the aqueous cleavage of the B-O bond of B(OH)2-OSi(OH)3 (a cluster model of borosilicate glass) by water (helped by HF), 3 further explicit waters, etchant at 1 mol/L, associative path; ωB97M-V/SMD//B3LYP-D4 (remark: this method missed its lab check); Gibbs energy of the intermediate relative to the separated reactants (adduct, 25 °C) 37.2 kJ/mol
reaction of the H2PO4⁻ anion with Ti(OH)3–OTi(OH)3 (model compound for TiO2) that cleaves the Ti–O linkage in water, microsolvated by 3 extra waters, 1 mol/L etchant, metal binds the entering ligand first; r2SCAN-D4/SMD//B3LYP-D4 (remark: this method missed its lab check; includes the metal's uptake of water; the metal may hold too few waters; forms with a further bridge, which can be much lower, were left out); Gibbs energy of the intermediate relative to the separated reactants (with the bond whole and a new group other than water on the metal, 25 °C) -48.5 kJ/mol; Gibbs energy of the second transition state relative to the separated reactants (Ti-O breaks, 25 °C) 4.4 kJ/mol